amorphous SiO2 surface with OH at an areal density of 4.1 nm⁻², surface O atom (bonded to Si, and to Si of the adsorbate; 0.4 Å below the adsorbate-free surface's top heavy atom) beside the adsorbed product of the step O-H* + Si(OEt)4 → O-Si(OEt)3* + EtOH, coverage 0.69 per nm²; r2SCAN ΔSCF on r2SCAN+rVV10 geometries (remark: its lab check passed, but had no case like this; one small patch, and a learned potential made the glass; the surface is metastable, as it has a lower form; the product may have lower forms); O 1s core ionization energy (relative to the vacuum level of the surface with no adsorbate, calibrated using one experimental peak): 537.94 eV; O 1s BE shift from the substrate signal: -0.27 eV; O 1s CLS in the initial-state approximation, relative to the substrate peak: -0.33 eV; ΔBE_final(O 1s) vs. substrate peak: 0.06 eV